DFT results

crystal, system, functional, remark, internal electric field along the film normal (positive along the polarization) [MV/cm]
shorted metal-ferroelectric-metal structure of Pca2_1 Hf₀.₅Zr₀.₅O₂(001) with Mo(110) as top and bottom electrodes, "8 cation planes thick, ordered alloy, bcc Mo strained to fit the film, abrupt single-domain model, polarization counted from cubic fluorite, with Zn in place of all the outermost cations and 1 O removed for each outermost cation at its top interface, polarized away from the top interface", r²SCAN+rVV10, not checked against measurements, -5.8